Computed values

Q: What does harmonic transition-state theory on optB88-vdW//rev-vdW-DF2 give for the reaction Ru(acac)3* → Ru(acac)2* + acac* on Ru(0001) precovered with 3.8 NH per nm² (1.59 nm² cell, acac: acetylacetonate) (remark: the same calculation in rev-vdW-DF2 missed its lab check on clean surfaces' barriers; the barrier may be too high, as the path starts above the reactants' lowest state; DFT didn't follow the whole path; may be too fast, as any rise to the separated fragments isn't counted)?
A: The log10 of the forward rate constant in s⁻¹ (200 °C) is 6.3, the log10 of the forward rate constant in s⁻¹ (300 °C) is 7.4 and the log10 of the forward rate constant in s⁻¹ (400 °C) is 8.1.